Simulation summary

[r2SCAN meta-GGA] diamond cubic Si in Fd-3m, Au on Si's site next to interstitial F, charge +1, Cs but nearly C3v symmetry, atom: the defect's F, with 1 Si as neighbours (remark: further local modes may be missing): maximum eigenvalue of the atom's 3×3 on-site Hessian block (all other atoms frozen) = 30.6 eV/Å², on-site force constant along the intermediate principal axis (all other atoms fixed) = 0.81 eV/Å², on-site IFC (softest axis, other atoms fixed) = 0.69 eV/Å²